First-principles data

SiO2 on Si0.75Ge0.25(110) coherently strained to Si, Si dangling bond (backed by three Si, a centre of the Pb family) with N in place of the Si near the interface, 0.8 Å deep in Si0.75Ge0.25, measured from interface 2 by HISS (remark: one site in one model; shallow levels aren't counted) => stable charge from the valence band maximum to the conduction band minimum of Si0.75Ge0.25 0.00 e
O vacancy with added NH near the interface of HfO2/SiO2 on Si0.75Ge0.25(001) strained to Si, at a depth of 0.1 Å in a-SiO2 from interface 1, its boundary with the upper Si0.75Ge0.25(001) surface by r²SCAN (remark: one site in one model; shallow levels aren't counted) => stable charge from the valence band maximum to the conduction band minimum of Si0.75Ge0.25 0.00 e